Computed values

| crystal | space group | system | method | H adsorption energy (RPBE) [eV] |
|---|---|---|---|---|
| orthorhombic Ir<sub>2</sub>Mn(311) | Cmmm | slab: large | RPBE | -0.427 |